DFT results

* SrIrBN in P4/nmm, (100)-oriented surface, 9.4 Å thick film: MACE-MPA-0 (machine-learned potential) surface energy γ 1.45 J m⁻²
* BaAl2Ga2O7 in P63/m: GGA-PBEsol static dielectric constant ε0 10.4
* HfNiGa in P-62m, (10-10)-oriented surface, 11.8 Å thick film: GGA-PBEsol surface energy γ 2.44 J m⁻²
* Au4Ag in C2/m: r²SCAN shortest nearest-neighbor distance 2.898 Å